Calculated properties

According to SOGGA, Ta_Ca (site 2 of 3) in Ca2MgAg3 (P-3m1, no. 164) (1 in 12) has a DOS near EF (about ±0.4 eV) of 0.552 states/eV per atom.